First-principles data

[r2SCAN+DMFT at 600 K with a fixed double counting] Cd2Cr2C in No. 164, double counting: fixed, bands: r2scan, kelvin: 600: magnetic-ion share of the DMFT DOS at the gap edge where that share is smaller (0 if gapless or if a wide band sets the gap) = 0.00 %
[r2SCAN+DMFT at 600 K with a fixed double counting] MnMoTi2 in No. 225, double counting: fixed, bands: r2scan, kelvin: 600: magnetic-ion share of the DMFT DOS at the gap edge where that share is smaller (0 if gapless or if a wide band sets the gap) = 0.00 %